{"compound": "Ga dangling bond back-bonded to three N atoms near the interface of SiO2 on the polar faces of GaN", "system": "0.7 Å into the GaN from interface 1, the Ga face, (0001), of GaN against SiO2, total charge 0, reaction: Ga• + H2 → Ga-H + H", "method": "RPBE", "remark": "one path at one site in one model; the released atom ends up bonded, not free; not checked against measurements", "energy of the initial state relative to the neutral dangling bond alone and H2 in the gas [eV]": 0.30, "energy of the transition state relative to the neutral dangling bond alone and H2 in the gas [eV]": 1.20, "energy of the final state relative to the neutral dangling bond alone and H2 in the gas [eV]": 1.18, "reaction energy from separated reactants to separated products [eV]": 1.58}
{"compound": "interfacial C dangling bond (Si₃ back-bonds) at nitrided SiO2 on polar 4H-SiC", "system": "0.9 Å into the 4H-SiC from interface 2, the C face, (000-1), of 4H-SiC against nitrided SiO2, total charge 0, reaction: C• + H2 → C-H + H", "method": "RPBE", "remark": "one path at one site in one model; the same calculation in HSE06 missed its lab check", "energy of the initial state relative to the neutral dangling bond alone and H2 in the gas [eV]": 1.11, "energy of the transition state relative to the neutral dangling bond alone and H2 in the gas [eV]": 1.15, "energy of the final state relative to the neutral dangling bond alone and H2 in the gas [eV]": 1.15, "reaction energy from separated reactants to separated products [eV]": 0.48}
{"compound": "near-interface Si dangling bond with three N back-bonds at Si3N4/GaN(1-100)", "system": "5.0 Å into the amorphous Si3N4 from interface 2, total charge 0, reaction: Si• + H2 → Si-H + H", "method": "HSE06", "remark": "one path at one site in one model; the bonds that change differ from those named; the released atom ends up bonded, not free; an end point may not be fully relaxed; not checked against measurements", "energy of the initial state relative to the neutral dangling bond alone and H2 in the gas [eV]": 0.68, "energy of the transition state relative to the neutral dangling bond alone and H2 in the gas [eV]": 1.12, "reaction energy from separated reactants to separated products [eV]": 0.78}
{"compound": "Ga dangling bond with two As and one O back-bond near the Al2O3/Ga-terminated GaAs(001) interface", "system": "0.8 Å into the GaAs from interface 1, the upper cation-terminated (001) face of GaAs against Al2O3, total charge 0, reaction: Ga• + H2 → Ga-H + H", "method": "LC-ωPBE", "remark": "one path at one site in one model; the released atom ends up bonded, not free; not checked against measurements", "energy of the initial state relative to the neutral dangling bond alone and H2 in the gas [eV]": 0.50, "energy of the transition state relative to the neutral dangling bond alone and H2 in the gas [eV]": 1.31, "energy of the final state relative to the neutral dangling bond alone and H2 in the gas [eV]": 0.11, "reaction energy from separated reactants to separated products [eV]": 1.19}
{"compound": "a Si dangling bond (backed by three Si) near the interface of Si2N2O on Si(001)", "system": "1.0 Å into the Si from interface 2, total charge 0, reaction: Si• + H2 → Si-H + H", "method": "RPBE", "remark": "one path at one site in one model; the released atom ends up bonded, not free; an end point may not be fully relaxed; the same calculation in HSE06 missed its lab check", "energy of the initial state relative to the neutral dangling bond alone and H2 in the gas [eV]": 0.93, "energy of the transition state relative to the neutral dangling bond alone and H2 in the gas [eV]": 1.74, "reaction energy from separated reactants to separated products [eV]": 1.51}
{"compound": "germanium dangling bond with two Si back-bonds and one Ge back-bond near the SiO2/Si0.75Ge0.25(001) interface, Si0.75Ge0.25 relaxed", "system": "1.4 Å into the Si0.75Ge0.25 from interface 1, total charge 0, reaction: Ge• + H2 → Ge-H + H", "method": "HISS", "remark": "one path at one site in one model; the released atom ends up bonded, not free; an end point may not be fully relaxed; the reactants have a lower arrangement; the same calculation in HSE06 missed its lab check", "energy of the initial state relative to the neutral dangling bond alone and H2 in the gas [eV]": 0.25}
{"compound": "N dangling bond with three Al back bonds close to the interface of Al2O3 on (0001) Al0.25Ga0.75N", "system": "1.1 Å into the Al0.25Ga0.75N from interface 2, the N face, (000-1), of Al0.25Ga0.75N against Al2O3, total charge 0, reaction: N• + H2 → N-H + H", "method": "r2SCAN", "remark": "one path at one site in one model; the start was held apart, and is no minimum; the H2 is bound to the site; the released atom ends up bonded, not free; not checked against measurements", "energy of the initial state relative to the neutral dangling bond alone and H2 in the gas [eV]": 0.51}
{"compound": "Ga dangling bond back-bonded to three N atoms near the interface of SiO2 on the polar faces of Al0.25Ga0.75N", "system": "0.6 Å into the Al0.25Ga0.75N from interface 1, the metal face, (0001), of Al0.25Ga0.75N against SiO2, total charge 0, reaction: Ga• + H2 → Ga-H + H", "method": "HSE06", "remark": "one path at one site in one model; the H2 is bound to the site; the released atom ends up bonded, not free; not checked against measurements", "energy of the initial state relative to the neutral dangling bond alone and H2 in the gas [eV]": -0.21, "energy of the transition state relative to the neutral dangling bond alone and H2 in the gas [eV]": 0.85, "energy of the final state relative to the neutral dangling bond alone and H2 in the gas [eV]": -0.12, "reaction energy from separated reactants to separated products [eV]": 1.21}
{"compound": "O₂Si≡Si• centre near the SiO2/Si(110) interface", "system": "1.4 Å into the amorphous SiO2 from interface 1, total charge 0, reaction: Si• + H2 → Si-H + H", "method": "RPBE", "remark": "one path at one site in one model; the released atom ends up bonded, not free; the same calculation in HSE06 missed its lab check", "energy of the initial state relative to the neutral dangling bond alone and H2 in the gas [eV]": 0.38, "energy of the transition state relative to the neutral dangling bond alone and H2 in the gas [eV]": 1.40, "energy of the final state relative to the neutral dangling bond alone and H2 in the gas [eV]": 0.46, "reaction energy from separated reactants to separated products [eV]": 0.98}
{"compound": "an N dangling bond (backed by two Si) near the interface of Si3N4 on the polar faces of Al0.25Ga0.75N", "system": "5.2 Å into the amorphous Si3N4 from interface 1, the metal face, (0001), of Al0.25Ga0.75N against Si3N4, total charge 0, reaction: N• + H2 → N-H + H", "method": "r2SCAN", "remark": "one path at one site in one model; not checked against measurements", "energy of the initial state relative to the neutral dangling bond alone and H2 in the gas [eV]": 0.39, "energy of the transition state relative to the neutral dangling bond alone and H2 in the gas [eV]": 1.03, "energy of the final state relative to the neutral dangling bond alone and H2 in the gas [eV]": 0.32, "reaction energy from separated reactants to separated products [eV]": 0.32}
{"compound": "a Ge dangling bond (backed by three Ge) near the interface of GeO2 on Ge(001)", "system": "1.5 Å into the Ge from interface 2, total charge 0, reaction: Ge• + H2 → Ge-H + H", "method": "r2SCAN+rVV10", "remark": "one path at one site in one model; the released atom ends up bonded, not free; not checked against measurements", "energy of the initial state relative to the neutral dangling bond alone and H2 in the gas [eV]": 0.20, "energy of the transition state relative to the neutral dangling bond alone and H2 in the gas [eV]": 1.51, "reaction energy from separated reactants to separated products [eV]": 1.81}
{"compound": "C dangling bond back-bonded to three Si atoms near the Al2O3/4H-SiC(0001) interface", "system": "0.9 Å into the 4H-SiC from interface 2, the C face, (000-1), of 4H-SiC against Al2O3, total charge 0, reaction: C• + H2 → C-H + H", "method": "r2SCAN+rVV10", "remark": "one path at one site in one model; the released atom ends up bonded, not free; the start is hardly a minimum; the same calculation in HSE06 missed its lab check", "energy of the initial state relative to the neutral dangling bond alone and H2 in the gas [eV]": 0.77}